First-principles data

## PbSn3O4, Sb substituting for Pb in a sheet, 1 in 4
hybrid DFT (HSE06) results
calculated width of the largest electronic gap close to EF: 3.312 eV
calculated E_LUMO − E_HOMO: 0.211 eV
maximum local spin moment: 0.053 Bohr magnetons

## ε-MoO₃
HSE06@PBE results
calculated width of the largest electronic gap close to EF: 3.351 eV
calculated E_LUMO − E_HOMO: 3.351 eV
measured: MoO3 (Pnma): optical gap 3.1 eV (commercial sample, approximate, optical absorption edge)

## RbYOS (space group Pmm2)
DFT (r2SCAN) results
calculated width of the largest electronic gap close to EF: 1.881 eV
calculated E_LUMO − E_HOMO: 1.881 eV

## ZrO2 (space group Pca21)
HSE06@PBE results
calculated width of the largest electronic gap close to EF: 5.929 eV
calculated E_LUMO − E_HOMO: 5.929 eV
measured: ZrO2 (phase not stated): band gap 5.6 eV